First-principles data

the gas-phase dissociative ionization e⁻ + Se(SiMe3)F → Se(SiMe3)⁺ + F + 2 e⁻ by ωB97M-V//ωB97X-D3(BJ) (remark: not checked against measurements) -> thermochemical threshold energy at 0 K 11.74 eV
gas-phase dissociative ionization e⁻ + In(vinyl)2 → In(vinyl) + C2H3⁺ + 2 e⁻ by PBE0-D3(BJ)//ωB97X-D3(BJ) (remark: not checked against measurements) -> thermochemical threshold energy at 0 K 10.10 eV
the gas-phase ion-pair formation e⁻ + BH2(NH3) → BH(NH3)⁺ + H⁻ + e⁻ by CCSD(T)//ωB97X-D3(BJ) (remark: not checked against measurements) -> thermochemical threshold energy at 0 K 9.62 eV
gas-phase dissociative electron attachment e⁻ + Co(allyl)(CO)3 → Co(allyl)(CO)2⁻ + CO by ωB97M-V//ωB97X-D3(BJ) (remark: not checked against measurements; the double hybrid and the other functionals disagree) -> thermochemical threshold energy at 0 K 0.07 eV
reaction AlCl(PH3)(g) + e⁻ → AlCl⁻(g) + PH3⁺(g) + e⁻ by PBE0-D3(BJ)//ωB97X-D3(BJ) (remark: not checked against measurements) -> thermochemical threshold energy at 0 K 9.62 eV
gas-phase dissociative electron attachment e⁻ + RuCpMe(CO) → RuMe(CO)⁻ + Cp by PBE0-D3(BJ)//ωB97X-D3(BJ) (remark: not checked against measurements; a ground state's spin is unsure) -> thermochemical threshold energy at 0 K 2.48 eV
the gas-phase dissociative ionization e⁻ + SnMe3(NHMe) → SnMe2(NHMe)⁺ + CH3 + 2 e⁻ by ωB97M-V//ωB97X-D3(BJ) (remark: not checked against measurements) -> thermochemical threshold energy at 0 K 8.92 eV
gas-phase dissociative ionization e⁻ + AlMe2(CH2Ph) → AlMe(CH2Ph) + CH3⁺ + 2 e⁻ by r²SCAN-D4//ωB97X-D3(BJ) (remark: not checked against measurements) -> thermochemical threshold energy at 0 K 13.42 eV
gas-phase ion-pair formation e⁻ + InH2(OEt) → InH(OEt)⁺ + H⁻ + e⁻ by CCSD(T)//ωB97X-D3(BJ) (remark: not checked against measurements) -> thermochemical threshold energy at 0 K 9.03 eV
gas-phase ion-pair dissociation e⁻ + GaCl(NH3) → Ga(NH3)⁺ + Cl⁻ + e⁻ by B2GP-PLYP-D3(BJ)//ωB97X-D3(BJ) (remark: not checked against measurements) -> thermochemical threshold energy at 0 K 6.20 eV
gas-phase dissociative ionization e⁻ + ZrCl(OMe) → ZrCl + OCH3⁺ (rearranged) + 2 e⁻ by B2GP-PLYP-D3(BJ)//ωB97X-D3(BJ) (remark: not checked against measurements; a ground state's spin is unsure) -> thermochemical threshold energy at 0 K 12.57 eV
dissociative ionization of gaseous Mo(C2H4)(CO)3 to Mo(C2H4)(CO)2⁺ + CO + 2e⁻ by electron impact by PBE0-D3(BJ)//ωB97X-D3(BJ) (remark: not checked against measurements; a ground state's spin is unsure) -> thermochemical threshold energy at 0 K 9.26 eV
reaction Ge(SiH3)3(g) + e⁻ → Ge(SiH3)2(g) + SiH3⁺(g) + 2e⁻ by B2GP-PLYP-D3(BJ)//ωB97X-D3(BJ) (remark: not checked against measurements) -> thermochemical threshold energy at 0 K 10.43 eV
gas-phase dissociative electron attachment e⁻ + SnF4(SMe2) → SnF4⁻ + Me2S by B2GP-PLYP-D3(BJ)//ωB97X-D3(BJ) (remark: not checked against measurements) -> thermochemical threshold energy at 0 K -1.43 eV
dissociative electron attachment to gas-phase ReOF2 yielding ReOF⁻ + F by r²SCAN-D4//ωB97X-D3(BJ) (remark: not checked against measurements) -> thermochemical threshold energy at 0 K 3.53 eV
gas-phase dissociative ionization e⁻ + SiMe(OMe) → SiMe + OCH3⁺ (rearranged) + 2 e⁻ by r²SCAN-D4//ωB97X-D3(BJ) (remark: not checked against measurements) -> thermochemical threshold energy at 0 K 11.90 eV